First-principles data

SrYMgTaO6 in Pc, (11-2) surface / r²SCAN / surface energy 1.43 J/m2
triclinic BiCa16FO31Si7 in No. 1 / PBE0 / energy of formation -3.07 eV/atom
rhombohedral Sb2Sr10Te7 in No. 166 / r2SCAN+rVV10 / density 4.64 g/cm³ / energy above competing phases 64 meV/atom / cohesive energy 4.02 eV/atom
(0001) hexagonal S6Ta3Ti surface in No. 182 / r2SCAN+rVV10 / work function 3.89 eV
(101) triclinic Li11Mo6O24Rh surface in No. 1 / r²SCAN (remark: perhaps lowered by a distortion) / surface energy 0.42 J/m2
(11-22) hexagonal Cr2O9Te3 surface in No. 176 / r²SCAN / surface energy 0.58 J/m2
trigonal Ag3Cd2In13Ni6 in No. 156 / r²SCAN / density 8.45 g/cm³ / cohesive energy 3.04 eV/atom / states at Fermi level 0.324 per eV per atom
hexagonal Li2O6RbSc3 in No. 194 / r2SCAN+rVV10 / shear modulus 69 GPa / Young's modulus 172 GPa